Calculations on Cd3YBaLiSb4 (#11) (temperature: 600, bands: hse06, doping: 19) with Boltzmann transport with scattering in proportion to the density of states (r2SCAN's bands fitted to HSE06's, with spin-orbit coupling) yield a Seebeck coefficient with 10¹⁹ electrons per cm³ at 600 K, with scattering in proportion to the density of states of -203 μV/K and a Seebeck coefficient with 10¹⁹ holes per cm³ at 600 K, with scattering in proportion to the density of states of 156 μV/K.

With Boltzmann transport with scattering in proportion to the density of states (r2SCAN's bands fitted to HSE06's, with spin-orbit coupling), we obtain for ordered RuGe0.5Si0.5 (#4) (temperature: 600, bands: hse06, doping: 19) a Seebeck coefficient with 10¹⁹ electrons per cm³ at 600 K, with scattering in proportion to the density of states of -144 μV/K and a Seebeck coefficient with 10¹⁹ holes per cm³ at 600 K, with scattering in proportion to the density of states of 424 μV/K.

With Boltzmann transport with scattering in proportion to the density of states (r2SCAN's bands fitted to HSE06's, with spin-orbit coupling), we obtain for Ta2Cu3Ag3Te8 (#160) (temperature: 600, bands: hse06, doping: 19) a Seebeck coefficient with 10¹⁹ electrons per cm³ at 600 K, with scattering in proportion to the density of states of -444 μV/K and a Seebeck coefficient with 10¹⁹ holes per cm³ at 600 K, with scattering in proportion to the density of states of 270 μV/K.

With Boltzmann transport with scattering in proportion to the density of states (r2SCAN's bands fitted to HSE06's, with spin-orbit coupling), we obtain for MoW3Hg2Se6S2 (#164) (temperature: 600, bands: hse06, doping: 19) a Seebeck coefficient with 10¹⁹ electrons per cm³ at 600 K, with scattering in proportion to the density of states of -418 μV/K and a Seebeck coefficient with 10¹⁹ holes per cm³ at 600 K, with scattering in proportion to the density of states of 339 μV/K.

Calculations on Zn2CaAs2 (#164) (temperature: 600, bands: hse06, doping: 19) with Boltzmann transport with scattering in proportion to the density of states (r2SCAN's bands fitted to HSE06's, with spin-orbit coupling) yield a Seebeck coefficient with 10¹⁹ electrons per cm³ at 600 K, with scattering in proportion to the density of states of -331 μV/K and a Seebeck coefficient with 10¹⁹ holes per cm³ at 600 K, with scattering in proportion to the density of states of 214 μV/K.

Calculations on ordered RuGe0.4375Si0.5625 (#146) (temperature: 600, bands: hse06, doping: 19) with Boltzmann transport with scattering in proportion to the density of states (r2SCAN's bands fitted to HSE06's, with spin-orbit coupling) yield a Seebeck coefficient with 10¹⁹ electrons per cm³ at 600 K, with scattering in proportion to the density of states of -113 μV/K and a Seebeck coefficient with 10¹⁹ holes per cm³ at 600 K, with scattering in proportion to the density of states of 423 μV/K.

Calculations on Ga2In5N7 (#144) (temperature: 600, bands: hse06, doping: 19) with Boltzmann transport with scattering in proportion to the density of states (r2SCAN's bands fitted to HSE06's, with spin-orbit coupling) yield a Seebeck coefficient with 10¹⁹ electrons per cm³ at 600 K, with scattering in proportion to the density of states of -70 μV/K and a Seebeck coefficient with 10¹⁹ holes per cm³ at 600 K, with scattering in proportion to the density of states of 456 μV/K.

With Boltzmann transport with scattering in proportion to the density of states (r2SCAN's bands fitted to HSE06's, with spin-orbit coupling), we obtain for Cs4Zn6Ga4SnBi12 (I-43m) (temperature: 600, bands: hse06, doping: 19) a Seebeck coefficient with 10¹⁹ electrons per cm³ at 600 K, with scattering in proportion to the density of states of -172 μV/K and a Seebeck coefficient with 10¹⁹ holes per cm³ at 600 K, with scattering in proportion to the density of states of 233 μV/K.

Calculations on Sn2InAuZn2Te8 (#81) (temperature: 600, bands: hse06, doping: 19) with Boltzmann transport with scattering in proportion to the density of states (r2SCAN's bands fitted to HSE06's, with spin-orbit coupling) yield a Seebeck coefficient with 10¹⁹ electrons per cm³ at 600 K, with scattering in proportion to the density of states of -294 μV/K and a Seebeck coefficient with 10¹⁹ holes per cm³ at 600 K, with scattering in proportion to the density of states of 228 μV/K.

Calculations on Bi2Te3 (dibismuth tritelluride) (#70) (temperature: 600, bands: hse06, doping: 19) with Boltzmann transport with scattering in proportion to the density of states (r2SCAN's bands fitted to HSE06's, without spin-orbit coupling) yield a Seebeck coefficient with 10¹⁹ electrons per cm³ at 600 K, with scattering in proportion to the density of states of -277 μV/K and a Seebeck coefficient with 10¹⁹ holes per cm³ at 600 K, with scattering in proportion to the density of states of 285 μV/K.

With Boltzmann transport with scattering in proportion to the density of states (r2SCAN's bands fitted to HSE06's, with spin-orbit coupling), we obtain for Ba3AsN (P63/mmc) (temperature: 600, bands: hse06, doping: 19) a Seebeck coefficient with 10¹⁹ electrons per cm³ at 600 K, with scattering in proportion to the density of states of -275 μV/K and a Seebeck coefficient with 10¹⁹ holes per cm³ at 600 K, with scattering in proportion to the density of states of 189 μV/K.

With Boltzmann transport with scattering in proportion to the density of states (r2SCAN's bands fitted to HSE06's, with spin-orbit coupling), we obtain for BiSb3Te6 (#166) (temperature: 600, bands: hse06, doping: 19) a Seebeck coefficient with 10¹⁹ electrons per cm³ at 600 K, with scattering in proportion to the density of states of -119 μV/K and a Seebeck coefficient with 10¹⁹ holes per cm³ at 600 K, with scattering in proportion to the density of states of 101 μV/K.